Calculated properties

compound, symmetry, case, method, result
MgAg3In3, Ia-3d, -, DFT (r2SCAN), shear modulus 11 GPa; Young's modulus 32 GPa
MoTeSe, Pnma, -, r2SCAN+D4, volume 23.7 Å³ per atom
MgO, -, -, r2SCAN+rVV10, electron effective mass 0.38 electron masses
LaMg3Rh(10-1) surface, P2_1/m, -, DFT (r2SCAN), work function 3.11 eV
Tm4Zr3O12, P-1, -, DFT (r2SCAN), density 7.82 g/cm³; energy above competing phases -29 meV/atom
LiCaP, Pnma, -, optB86b-vdW, density 2.31 g/cm³; energy above competing phases -91 meV/atom
TiV2O7, Pa-3, Mn at the Ti position (Mn(Ti)), "r2SCAN, against HSE06's band edges", "defect's acceptor level, above the valence-band top 2.67 eV; peak of the defect's emission 1.86 eV; defect's classical barrier to capture 1.06 eV"
rock salt MgSe, Fm-3m, -, "derived from HSE06, and from the study of doping limits (r2SCAN+rVV10, against HSE06's band edges)", span between the two doping limits 3.14 eV
MnIr8As23(011) surface, Pm, -, DFT (r2SCAN), surface energy 1.33 J/m²
Sc5AsSe5, C2/m, -, r2SCAN+rVV10, bulk modulus 77 GPa
RbAg15Ga16Se24S8, P1, -, hybrid DFT (HSE06), calculated band gap with spin-orbit coupling 1.59 eV; density 5.24 g/cm³; energy above competing phases 23 meV/atom
YCuGa3, I-4m2, -, DFT (r2SCAN), magnetic moment 0.00 μB per atom
Ni2MnTe3, P6_3/mmc, -, r2SCAN+rVV10, density 7.59 g/cm³; energy above competing phases 66 meV/atom; cohesive energy 3.73 eV/atom; states at Fermi level 0.43 per eV per atom
OsSi15C16, Cm, -, DFT (r2SCAN), volume 10.5 Å³ per atom
Ba2CuO2Br, R-3m, -, DFT (r2SCAN), density 4.77 g/cm³; energy above competing phases -33 meV/atom; cohesive energy 4.75 eV/atom
Sc5GeTe4, I4/m, -, DFT (r2SCAN), formation energy -1.27 eV per atom